Formula	Symmetry	Functional	Volume per atom [Å^3/atom]
monoclinic LiGdO2	P21/c, monoclinic	r2SCAN	12.7
orthorhombic LiFeO(SO4)	Pnma, orthorhombic	r²SCAN+U	10.7
orthorhombic KLi2NbO4	Ama2, orthorhombic	r2SCAN	14.1
tetragonal Ba3Tm2S6	I4/mmm, tetragonal	HSE06	29.6